First-principles data

crystal	space group	functional	semi-local DFT electron affinity (EA) [eV]	ionisation potential from a semi-local functional [eV]
GaVI2Br (0 0 1) surface	Pnma, no. 62	r2SCAN+rVV10	3.29	5.00